{"compound": "clean Mo(110)", "system": "reaction GaCl3 → GaCl2* + Cl* at a full inhibitor layer of butanethiol (bound by BuSH → C4H9S* + ½ H2; 5.9 per nm²), less one molecule per cell,, A = 1.54 nm², P = 10 Pa", "method": "transition-state theory on r2SCAN+rVV10", "remark": "not checked against measurements; from a constrained structure, not a true saddle; other bonds change too; the inhibitors move aside, over an unknown barrier; the top may be a constrained point on the way into the layer; with estimated vibrations", "log10 of the reverse rate constant in s⁻¹ at 250 °C": -13.5}
{"compound": "bare W(110)", "system": "reaction HfCp(NMe2)3 → C11H22HfN3* + H* (by C-H scission; HfCp(NMe2)3 = (cyclopentadienyl)tris(dimethylamido)hafnium) at a full inhibitor layer of trimethoxy(phenyl)silane (bound by SiPh(OMe)3 → SiC9H13O3* + ½ H2; 1.3 per nm²), less one molecule per cell,, 1.48 nm² cell, gas at 10 Pa", "method": "transition-state theory on optB88-vdW//r2SCAN+rVV10", "remark": "not checked against measurements; a spectator ligand has slipped on or left its metal; an unconfirmed saddle; with estimated vibrations", "log10 of the reverse rate constant in s⁻¹ at 250 °C": 2.5}